DFT results

When AgCdLi2 in #216 is calculated with rev-vdW-DF2, the density of states N(E) averaged over approximately EF ± 0.2 eV is 0.350 states/eV per atom and the average vF is 9.647 10⁵ m/s.

We ran r²SCAN on NbRu2Ta in #123 and found that its density of states N(E) averaged over approximately EF ± 0.2 eV is 0.796 states/eV per atom, its average vF is 4.237 10⁵ m/s, its Voigt–Reuss–Hill shear modulus is 90.34 GPa, its E_VRH is 241.7 GPa, its C11 is 437.4 GPa and its C12 is 144.3 GPa.

When the (001) surface plane of C3HfTa2 in #139 (20.2 Å slab) is calculated with rev-vdW-DF2, the density of states N(E) averaged over approximately EF ± 0.2 eV is 0.320 states/eV per atom.

When the (100) surface plane of NbO6RuSr2 in #87 (11.1 Å slab) is calculated with RPBE, the density of states N(E) averaged over approximately EF ± 0.2 eV is 0.303 states/eV per atom, the electron spin polarization in an energy window around EF is -89.60 % and the maximum atom-resolved spin moment is 0.864 Bohr magnetons.